Computed values

| Compound | Space group | Functional | Result |
|---|---|---|---|
| La₃NiRh₆Pt₂ | R3̄m, #166 | r2SCAN | mean Bader effective charge QB of La 1.48 e; mean Bader effective charge QB of Ni -0.26 e; mean Bader effective charge QB of Rh -0.50 e; mean Bader effective charge QB of Pt -0.59 e |
| Na₂InVBr₆ | P1, #1 | r2SCAN+U+rVV10 | mean Bader effective charge QB of Na 0.87 e; mean Bader effective charge QB of In 0.78 e; mean Bader effective charge QB of V 1.63 e; mean Bader effective charge QB of Br -0.69 e |
| NaMgZnF6 | P42nm | r2SCAN | mean Bader effective charge QB of Na 0.90 e; mean Bader effective charge QB of Mg 1.80 e; mean Bader effective charge QB of Zn 1.72 e; mean Bader effective charge QB of F -0.74 e |
| CaLaCuSi₃ | Fmmm, #69 | r2SCAN | mean Bader effective charge QB of Ca 1.40 e; mean Bader effective charge QB of La 1.44 e; mean Bader effective charge QB of Cu -0.61 e; mean Bader effective charge QB of Si -0.74 e |
| MgPt₇Sn₂P₂ | I4/mmm, #139 | r2SCAN | mean Bader effective charge QB of Mg 1.67 e; mean Bader effective charge QB of Pt -0.57 e; mean Bader effective charge QB of Sn 0.83 e; mean Bader effective charge QB of P 0.34 e |
| CaY₂Zr₃N₆ | C2/m, #12 | r2SCAN | mean Bader effective charge QB of Ca 1.38 e; mean Bader effective charge QB of Y 1.85 e; mean Bader effective charge QB of Zr 2.18 e; mean Bader effective charge QB of N -1.93 e |
| HgGa₄P₄Se | R3m, #160 | r2SCAN | mean Bader effective charge QB of Hg 0.35 e; mean Bader effective charge QB of Ga 0.92 e; mean Bader effective charge QB of P -0.85 e; mean Bader effective charge QB of Se -0.63 e |
| CaLaGa₃OS₆ | P2₁, #4 | r2SCAN | mean Bader effective charge QB of Ca 1.59 e; mean Bader effective charge QB of La 2.04 e; mean Bader effective charge QB of Ga 1.42 e; mean Bader effective charge QB of O -1.35 e; mean Bader effective charge QB of S -1.09 e |
| Na₄TlCu₃F₁₂ | Im3̄, #204 | r2SCAN+U | mean Bader effective charge QB of Na 0.90 e; mean Bader effective charge QB of Tl 0.88 e; mean Bader effective charge QB of Cu 1.44 e; mean Bader effective charge QB of F -0.73 e |
| Sc5GaSb2 | I4/mcm | r2SCAN | mean Bader effective charge QB of Sc 1.26 e; mean Bader effective charge QB of Ga -1.97 e; mean Bader effective charge QB of Sb -2.18 e |
| SrCa₃Au₂ | Pmc2₁, #26 | r2SCAN | mean Bader effective charge QB of Sr 1.25 e; mean Bader effective charge QB of Ca 1.26 e; mean Bader effective charge QB of Au -2.52 e |
| Zr₂GeN | P6₃/mmc, #194 | r2SCAN | mean Bader effective charge QB of Zr 1.60 e; mean Bader effective charge QB of Ge -1.23 e; mean Bader effective charge QB of N -1.97 e |
| CeIrAl₄Si₂ | P4/mmm, #123 | r2SCAN | mean Bader effective charge QB of Ce 1.43 e; mean Bader effective charge QB of Ir -5.00 e; mean Bader effective charge QB of Al 1.87 e; mean Bader effective charge QB of Si -1.94 e |
| Na4CeAc3S8 | R-3m | r2SCAN+rVV10 | mean Bader effective charge QB of Na 0.87 e; mean Bader effective charge QB of Ce 1.89 e; mean Bader effective charge QB of Ac 2.04 e; mean Bader effective charge QB of S -1.44 e |
| PaPuO₆ | I4/m, #87 | r2SCAN | mean Bader effective charge QB of Pa 3.04 e; mean Bader effective charge QB of Pu 2.85 e; mean Bader effective charge QB of O -0.98 e |
| BaCa₂ZnF₈ | P1̄, #2 | r2SCAN | mean Bader effective charge QB of Ba 1.71 e; mean Bader effective charge QB of Ca 1.69 e; mean Bader effective charge QB of Zn 1.51 e; mean Bader effective charge QB of F -0.83 e |
| Y₄ZrAs₅ | I4/m, #87 | r2SCAN | mean Bader effective charge QB of Y 1.79 e; mean Bader effective charge QB of Zr 1.81 e; mean Bader effective charge QB of As -1.79 e |
| Fe2CoGa | F-43m | r2SCAN | mean Bader effective charge QB of Fe 0.10 e; mean Bader effective charge QB of Co -0.28 e; mean Bader effective charge QB of Ga 0.08 e |
| La₂Ni₃IrAs₄ | P4̄m2, #115 | r2SCAN | mean Bader effective charge QB of La 1.57 e; mean Bader effective charge QB of Ni -0.08 e; mean Bader effective charge QB of Ir -0.79 e; mean Bader effective charge QB of As -0.53 e |
| Hf₃Zr₂Pt₃ | P6₃/mcm, #193 | r2SCAN | mean Bader effective charge QB of Hf 1.52 e; mean Bader effective charge QB of Zr 1.34 e; mean Bader effective charge QB of Pt -2.41 e |
| CsRbEu₂Sb₂ | P4mm, #99 | r2SCAN+rVV10 | mean Bader effective charge QB of Cs 0.67 e; mean Bader effective charge QB of Rb 0.74 e; mean Bader effective charge QB of Eu 1.21 e; mean Bader effective charge QB of Sb -1.92 e |
| Cs₅Sb₂Br₁₂ | C2/m, #12 | r2SCAN+rVV10 | mean Bader effective charge QB of Cs 0.86 e; mean Bader effective charge QB of Sb 1.47 e; mean Bader effective charge QB of Br -0.60 e |
| FeNi₁₂Si₃ | P4/mmm, #123 | r2SCAN | mean Bader effective charge QB of Fe 0.55 e; mean Bader effective charge QB of Ni -0.15 e; mean Bader effective charge QB of Si 0.43 e |
| SrMgFe(PO₄)₂ | P1̄, #2 | r2SCAN+U | mean Bader effective charge QB of Sr 1.71 e; mean Bader effective charge QB of Mg 1.78 e; mean Bader effective charge QB of Fe 1.51 e; mean Bader effective charge QB of P 3.87 e; mean Bader effective charge QB of O -1.59 e |
| AgBiNiTe₃ | Pnma, #62 | r2SCAN+rVV10 | mean Bader effective charge QB of Ag 0.12 e; mean Bader effective charge QB of Bi 0.57 e; mean Bader effective charge QB of Ni -0.01 e; mean Bader effective charge QB of Te -0.23 e |
| C₁₂H₁₉Cl₃O₃Si₂ | P1̄, #2 | r2SCAN+rVV10 | mean Bader effective charge QB of H 0.04 e; mean Bader effective charge QB of Si 2.94 e; mean Bader effective charge QB of C -0.07 e; mean Bader effective charge QB of O -1.17 e; mean Bader effective charge QB of Cl -0.77 e |
| Fe2NiIr6 | P42/mnm | r2SCAN | mean Bader effective charge QB of Fe 0.80 e; mean Bader effective charge QB of Ni 0.25 e; mean Bader effective charge QB of Ir -0.31 e |
| NbFeAl₂ | P4/mmm, #123 | r2SCAN | mean Bader effective charge QB of Nb 0.08 e; mean Bader effective charge QB of Fe -2.32 e; mean Bader effective charge QB of Al 1.12 e |
| Sc2Pt4InGe | Amm2 | r2SCAN | mean Bader effective charge QB of Sc 1.71 e; mean Bader effective charge QB of Pt -1.08 e; mean Bader effective charge QB of In 0.53 e; mean Bader effective charge QB of Ge 0.38 e |
| K₅H₃Br₂ | C2/m, #12 | r2SCAN+rVV10 | mean Bader effective charge QB of K 0.80 e; mean Bader effective charge QB of H -0.78 e; mean Bader effective charge QB of Br -0.84 e |
| Ca₅Pd₆Ge₆ | Im3̄m, #229 | r2SCAN | mean Bader effective charge QB of Ca 1.41 e; mean Bader effective charge QB of Pd -0.69 e; mean Bader effective charge QB of Ge -0.48 e |
| inverse spinel nickel(II) aluminate | Imma, #74 | r2SCAN+U | mean Bader effective charge QB of Ni 1.31 e; mean Bader effective charge QB of Al 2.58 e; mean Bader effective charge QB of O -1.61 e |